{"formula": "TeO₂ glass", "case": "reaction Te-O + HF → Te-F + H-O of one molecule with one Te-O bond, single reaction site picked for a low TS: breaking bond 1.89 Å, first shell of attacked Te 4 O, first shell of leaving O 2 Te, angle at leaving atom 107°", "xc": "r²SCAN+rVV10", "remark": "this method missed its lab check on reaction energies; a learned potential made the glass", "G(products) − G(reactants) at 25 °C with each gas at 1 bar [eV]": -0.06, "G(products) − G(reactants) at 400 °C with each gas at 1 bar [eV]": 0.49, "G(products) − G(reactants) at 900 °C with each gas at 1 bar [eV]": 1.19}
{"formula": "the transition state in the aqueous cleavage of the Ti-O bond of Ti(OH)3-OTi(OH)3 (a cluster model of TiO2) by OH⁻", "case": "4 further explicit waters, etchant at 1 mol/L, hydrolysis; at this point: Ti-O breaks", "xc": "B3LYP-D4/C-PCM", "length of the Ti–O bond to the leaving group [Å]": 3.119, "modulus of the imaginary frequency ωi [cm⁻¹]": 41}
{"formula": "Bi2O2Se", "sg": "I4/mmm", "case": "cleavage on the (001) plane, anti-ThCr2Si2-type structure, cut between atomic planes 1.81 Å apart, with Se outermost on one side and Bi on the other", "xc": "DFT-r2SCAN", "decohesion stress at 1.05 Å opening without atomic relaxation [GPa]": 14.9, "decohesion stress at 1.4 Å opening without atomic relaxation [GPa]": 13.5, "decohesion stress at 1.9 Å opening without atomic relaxation [GPa]": 9.19, "decohesion stress at 2.6 Å opening without atomic relaxation [GPa]": 3.55, "decohesion stress at 3.6 Å opening without atomic relaxation [GPa]": 1.31}
{"formula": "Ru(101̄0) slab, initially bare, with S surface coverage of 8.7 atoms per square nanometre", "case": "0.92 nm² surface cell", "xc": "rev-vdW-DF2//r²SCAN+rVV10", "remark": "r2SCAN+rVV10 missed its lab check on level shifts; r2SCAN+rVV10's magnetism here may be an artefact", "Φ [eV]": 5.31, "ΔΦ relative to the unmodified surface [eV]": 0.30}
{"formula": "β-Si3N4(0001) with 6.0 NH2 and 6.0 NH per nm²", "case": "etch step (*N)GeF3 + HF(g) → *NH + GeF4(g) (HF breaking the last Ge-N back bond; once the site has reacted with 2 HF; Ge in place of the reacting Si atom; the site also has a dative bond to *NH; the site also has a dative bond to *NH2), 1.50 nm² cell", "xc": "transition-state theory on rev-vdW-DF2//r²SCAN+rVV10", "remark": "r2SCAN+rVV10 missed its lab check on barriers; a higher saddle may lie on the way; other bonds change too; the reference surface relaxed to a lower form", "decadic logarithm of the barrier-crossing frequency per vacant site in s⁻¹ from the gas at 1 Torr and 250 °C": -5.0, "decadic logarithm of the barrier-crossing frequency per vacant site in s⁻¹ from the gas at 1 Torr and 600 °C": -1.4, "log10(k/s⁻¹) for barrier crossing from the adsorbed state at 25 °C": -12.4, "log10(k/s⁻¹) for barrier crossing from the adsorbed state at 250 °C": -1.1, "log10(k/s⁻¹) for barrier crossing from the adsorbed state at 600 °C": 5.0}
{"formula": "bare In0.5Ga0.5As(110)", "case": "Cl atom (bonded to Hf, and to In of the surface) of intact adsorbed HfCl4, coverage 0.69 per nm²", "xc": "r²SCAN on r²SCAN+rVV10 geometries", "remark": "the alloy is an ordered stand-in", "net Bader charge of the chlorine atom in the ground state [e]": -0.64, "atoms-in-molecules (AIM) charge on Cl with the core vacancy present and its charge counted [e]": 0.03, "Bader electron gain ΔN of the adsorbate in response to core ionization (overestimates the transferred charge)": 0.27}
{"formula": "second transition state in the aqueous oxidation of the Ge-Ge bond of Ge(OH)3-GeH3 (a cluster model of germanium) by H2O2 with HCl", "case": "3 further explicit waters, etchant at 1 mol/L, its parts already together, multistep oxidation; at this point: 2 Ge-O bonds form, Ge-Cl breaks and O-O breaks", "xc": "ωB97M-V/SMD//B3LYP-D4", "q_IAO(central Ge) [e]": 0.95, "IAO charge on the leaving Ge [e]": 0.66, "Wiberg bond index of the forming Ge–O bond": 0.34}
{"formula": "adsorbate-free α-Al₂O₃(0001)", "case": "etch step CF3I(g) → CF3 (on 1 O) + I (on 1 Al), with the surface's O-Al and O-Al formed (CF3I breaking its C-I bond), 1.37 nm² surface cell", "xc": "transition-state theory on rev-vdW-DF2//r²SCAN+rVV10", "remark": "not checked against measurements; the saddle may be that of another motion", "decadic logarithm of the barrier-crossing frequency per vacant site in s⁻¹ from the gas at 1 Torr and 25 °C": -24.2, "decadic logarithm of the barrier-crossing frequency per vacant site in s⁻¹ from the gas at 1 Torr and 250 °C": -13.2, "decadic logarithm of the barrier-crossing frequency per vacant site in s⁻¹ from the gas at 1 Torr and 600 °C": -7.1, "log10(k/s⁻¹) for barrier crossing from the adsorbed state at 25 °C": -21.6, "log10(k/s⁻¹) for barrier crossing from the adsorbed state at 250 °C": -6.8, "log10(k/s⁻¹) for barrier crossing from the adsorbed state at 600 °C": 1.0}
{"formula": "AlN", "sg": "P6₃mc, no. 186", "case": "Al knock-on, wurtzite, coordinated by 4 N, 192-atom supercell at 0 K, recoil direction about 3° from [101̄0] and 59° from the direction to a bonded neighbor, impact parameter 0.5 Å with the N atom 3.6 Å ahead", "xc": "r²SCAN molecular dynamics", "peak kinetic energy of any non-PKA atom (35.7 eV recoil) [eV]": 5.4, "peak kinetic energy of any non-PKA atom (42.8 eV recoil) [eV]": 8.2, "peak kinetic energy of any non-PKA atom (51.4 eV recoil) [eV]": 11.8, "peak kinetic energy of any non-PKA atom (61.6 eV recoil) [eV]": 16.4, "peak kinetic energy of any non-PKA atom (74 eV recoil) [eV]": 22.3, "peak kinetic energy of any non-PKA atom (88.7 eV recoil) [eV]": 29.1}
{"formula": "SiH₃Cl* → SiH₃* + Cl* on Mo₃Si(110), Si-terminated, 3.7 PF₃ nm⁻² precoverage", "case": "surface cell area 1.35 nm²", "xc": "rev-vdW-DF2", "remark": "not checked against measurements; the layer rearranges into a higher form than its reference, and a lower one may exist", "ΔE_rxn (species adsorbed separately) [eV]": -0.03}
{"formula": "diffusion of Ti along the Σ11 (113)[11̄0] symmetric tilt GB in fcc Rh", "xc": "DFT-r2SCAN", "remark": "this method missed its lab check", "activation energy for migration of the Ti–vacancy pair on Rh sites along [11̄0] [eV]": 0.88, "activation energy for migration of the Ti–vacancy pair on Rh sites along [332̄] [eV]": 1.81}
{"formula": "surface obtained by adding 3.6 F atoms per nm² to bare Mo(110)", "case": "recoil ejection of Mo from the surface, Mo given 8.331 eV along the outward surface normal, 10 Mo-Mo and 1 Mo-F bonds to the rest of the surface, Δz = 1.43 Å below the highest atom, 0.84 nm² cell, 0 K, single run", "xc": "r²SCAN molecular dynamics", "local moment μ_Mo (within atomic spheres, t = 14.27 fs) [μB]": 0.00, "local moment μ_Mo (within atomic spheres, t = 26.73 fs) [μB]": 2.05, "local moment μ_Mo (within atomic spheres, t = 43.61 fs) [μB]": 3.13, "local moment μ_Mo (within atomic spheres, t = 62.63 fs) [μB]": 3.83, "local moment μ_Mo (within atomic spheres, t = 82.24 fs) [μB]": 4.16, "local moment μ_Mo (within atomic spheres, t = 108.39 fs) [μB]": 4.35}
{"formula": "cyclo[CH(SiI₂)CHCHCHCH]* → cyclo[CH(SiI)CHCHCHCH]* + I* on the Si-terminated C49-TiSi₂(021) surface (a < c < b setting)", "xc": "rev-vdW-DF2", "Si-I bond length in the transition state (breaking bond) [Å]": 2.71, "absolute value of the transition-state imaginary frequency, frozen slab [cm⁻¹]": 29, "net Bader charge of the adsorbate at the transition state [e]": -1.39, "ZPE(TS) − ZPE(reactant state) [eV]": 0.01}
{"formula": "gaseous WCl5(NEtMe)", "case": "name: pentachloro(ethylmethylamido)tungsten", "xc": "G0W0@ωB97X-D3(BJ)//ωB97X-D3(BJ)", "remark": "not checked against measurements", "negative of the energy of occupied level 25 relative to vacuum, counted from the highest, degenerate levels grouped [eV]": 28.9}
{"formula": "reaction AlH3(N(CH3)3)* → AlH3* + N(CH3)3* on Al-terminated Al3Ta(110) precovered with 17.2 Al per nm²", "case": "surface cell area 1.4 nm²", "xc": "harmonic transition-state theory on RPBE//rev-vdW-DF2", "remark": "may be too fast, as any rise to the separated fragments isn't counted", "base-10 logarithm of the forward reaction rate constant in s⁻¹ at 200 °C": 5.9, "base-10 logarithm of the forward reaction rate constant in s⁻¹ at 300 °C": 7.2, "base-10 logarithm of the forward reaction rate constant in s⁻¹ at 400 °C": 8.1, "reactive sticking coefficient at 300 °C (log10)": -10.8}
{"formula": "α-quartz SiO₂", "case": "Hf on the Si site next to N on the O site, charge +2, spin 1/2, about C1 symmetry, nucleus: O with 2 Si at 1.58 to 1.64 Å, 2.76 Å from the atom with the most spin", "xc": "r²SCAN on HSE06 geometries", "remark": "in a test radical the isotropic part was over 25% off the all-electron value", "isotropic ¹⁷O HFCC [MHz]": -5.46, "¹⁷O anisotropic hfi parameter (A∥ − a)/2 [MHz]": -4.71}